{"formula": "Lu3GaC2F4", "sg": "Cm, No. 8", "xc": "DFT (PBEsol)", "remark": "doubtful: two programs disagree under PBEsol", "volume [A^3/atom]": 15.0}
{"formula": "NbPt3", "sg": "I4/mmm", "xc": "MS-B86bl", "density of states N(E) averaged over approximately EF ± 0.2 eV [states/eV per atom]": 0.490, "average band velocity magnitude at EF [10⁵ m/s]": 4.810}
{"formula": "AlGa2P2Sb", "sg": "Cm, No. 8", "xc": "hybrid DFT (HSE06)", "volume [A^3/atom]": 23.0}
{"formula": "ordered In0.5Ga0.5S", "sg": "P3m1, No. 156", "xc": "r2SCAN+D3(BJ)", "hole effective mass (harmonic mean over directions) [m_0]": 0.405}
{"formula": "Ca4TeSBr2", "sg": "P2/m, No. 10", "xc": "DFT (r2SCAN)", "volume [A^3/atom]": 27.3}
{"formula": "KMg4As3", "sg": "R-3m, No. 166", "xc": "r2SCAN+D3(BJ)", "remark": "doubtful", "effective mass of electrons [m_0]": 0.34}
{"formula": "ordered In0.4Al0.6Sb", "sg": "R-3m, No. 166", "xc": "DFT (r2SCAN)", "volume [A^3/atom]": 25.4}
{"formula": "Ba2InRh3O8", "sg": "R3m, No. 160", "xc": "DFT (PBEsol)", "theoretical band-gap energy [eV]": 1.26}